First-principles data

formula & system & functional & remark & log10(rate on W(110) / rate on hydroxylated Si$_3$N$_4$) at 150 °C & log10(rate on W(110) / rate on hydroxylated Si$_3$N$_4$) at 250 °C & log10(rate on W(110) / rate on hydroxylated Si$_3$N$_4$) at 350 °C \\
\hline
bare W(110) versus β-Si3N4(0001) with 6.0 OH and 6.0 NH per nm² & initial uptake of tetrakis(dimethylamido)hafnium after the inhibitor acetic acid (100 Pa; a layer with a one-molecule gap in each cell wherever it stays), precursor at 10 Pa & transition-state theory on r2SCAN+rVV10 (no better than guessing on published processes) & this method missed its lab check on sticking probabilities; first steps on ideal surfaces, not a film's selectivity; the slab has a lower form; this approach missed its lab check on selectivity; uptake on W(110) is rough & -29.3 & -25.8 & -23.2 \\